Calculated properties

K2BaPtO4 in I-4m2, +2% biaxial strain in the (001) plane, other dimensions held by r2SCAN -> mean NN distance 2.260 Å, minimum first-shell distance around K 2.604 Å, maximum distance from K to its first-shell neighbors 2.887 Å
As2NbSb2Zr3 in No. 187 by HSE06 -> density of states within about 0.4 eV of the Fermi energy 0.339 states/eV per atom
Ca5I6Se2 in No. 12 by r2SCAN+rVV10 -> E_form -1.98 eV/atom
Y4Ir3Au in P4/mmm, +1% uniaxial strain along [100] by r2SCAN -> cell parameter along the c axis 14.31 Å, theoretical density 11.28 g/cm^3, mean NN distance 2.970 Å, minimum first-shell distance around Y 2.939 Å, maximum distance from Y to its first-shell neighbors 3.455 Å, strain averaged over the two transverse directions -0.379 %
F3Pu in No. 176 by r2SCAN -> largest atomic spin magnetic moment 4.981 μB
Cl2H5N in No. 44 by PET-OMat-S+D3(BJ) (machine-learned potential) -> Hill-averaged shear modulus GH 4.42 GPa, E_Hill 12.09 GPa, Hill-averaged Poisson ratio 0.368
Nb2Pt3RuSi4 in No. 115, 15 GPa by r2SCAN -> volume per atom 14.5 Å^3/atom
GeSe2 in No. 122, (001) biaxial strain, ε = +1.6% by LAK -> electron band mass 0.75 m_e